Benchmark for Co3(AsO4)2 (P21/c)

Density: calculated: r2SCAN+U 5.16 g/cm³ | experiment: 5.2 g/cm³ (single crystal, X-ray density, X-ray diffraction)